Computed values

Task: estimate the HSE06 result for La on C's site in 4H-SiC (P63mc) (on the 2b site with 4 Si neighbours at a mean 1.88 Å) (remark: less sure for a partly filled d or f shell; the host's gap may be too narrow; not checked against measurements).
Answer: (−1/0) CTL above the VBM 2.22 eV and (−1/0) CTL below the CBM 0.92 eV

Task: estimate the r2SCAN with HSE06 band edges result for As on the Hf site in o-HfO2 (No. 29) (remark: the host's gap may be too narrow; this method missed its lab check).
Answer: (−1/+1) CTL above the VBM 2.41 eV and (−1/+1) CTL below the CBM 3.68 eV

Q: What does r2SCAN+rVV10 + spin-orbit coupling give for an adatom of S on free-standing monolayer GeS (puckered) (remark: the same atoms are lower as another defect; such values missed their lab check)?
A: The (−2/−1) CTL above the VBM is 2.38 eV, the (−2/−1) CTL below the CBM is -0.42 eV and the vacuum-referenced (-1/-2) charge transition level is -2.96 eV.

Q: What does HSE06 give for O interstitial in amorphous InGaZnO4 (cooling rate 3 K/ps) (at a site where it rests at charge 0 as a peroxide ion, with O bonded to Zn at 1.97 Å, Ga at 2.11 Å, In at 2.29 Å, and O bonded to Zn at 2.08 Å, Zn at 2.14 Å) (remark: a learned potential made the glass; not checked against measurements, and a related check on crystals missed; one site in one model; includes a lasting rearrangement of the glass)?
A: The (−2/0) CTL above the VBM is 1.55 eV.

Q: What does dielectric-dependent range-separated hybrid r2SCAN give for a pair of N-on-S defects facing each other across a suspended 2H-WS2 monolayer (remark: such values missed their lab check)?
A: The (−1/0) CTL above the VBM is 1.61 eV, the (−1/0) CTL below the CBM is 1.31 eV, the vacuum-referenced (0/-1) charge transition level is -4.82 eV, the (−2/−1) CTL above the VBM is 2.42 eV, the (−2/−1) CTL below the CBM is 0.51 eV and the vacuum-referenced (-1/-2) charge transition level is -4.01 eV.

Q: What does DD-r2SCAN give for Mn on the B site in c-BN (in its lowest form at each charge) (remark: the spin is unsure; not checked against measurements)?
A: The (0/+1) CTL above the VBM is 1.91 eV, the pressure coefficient of the (+1/0) transition level relative to the valence band maximum is 13 meV/GPa and the d[E_C − ε(+1/0)]/dP is -9 meV/GPa.

Task: estimate the r2SCAN with HSE06 band edges result for the W interstitial in alpha-quartz GeO2 (remark: a lower state may be missing; spin-orbit coupling matters here, and is left out; less sure for a partly filled d or f shell; an unsure finite-size correction; the host's gap may be too narrow).
Answer: (+2/+4) CTL above the VBM 2.14 eV and (+2/+4) CTL below the CBM 3.34 eV

Task: estimate the HSE06 result for interstitial H in diamond cubic Si (Fd-3m) (in its lowest form at each charge).
Answer: (−1/+1) CTL above the VBM 0.78 eV, pressure coefficient of the (+1/-1) transition level relative to the valence band maximum -28 meV/GPa and d[E_C − ε(+1/-1)]/dP 11 meV/GPa